Simulation summary

compound	symmetry	functional	theoretical E$_{gap}$ [eV]
FrYbCoSe3	Cmcm	hybrid DFT (HSE06)	1.40
monoclinic InCuNaCl$_{6}$	C2	r2SCAN+rVV10	0.90
monoclinic IrCuCsBr$_{6}$	C2	hybrid DFT (HSE06)	1.41
cubic MnRb$_{2}$CsH$_{6}$	Fm$\bar{3}$m	hybrid DFT (HSE06)	1.99
trigonal VZn$_{2}$Tl$_{3}$F$_{9}$	P$\bar{3}$m1	hybrid DFT (HSE06)	2.56
β-MgC$_{2}$O$_{4}$·2H$_{2}$O	Fddd	r2SCAN+rVV10	4.26
B2Ca2O6Zn	C2/m	hybrid DFT (HSE06)	6.02
triclinic C$_{12}$H$_{16}$Cl$_{2}$N$_{2}$Si	P$\bar{1}$	hybrid DFT (HSE06)	4.52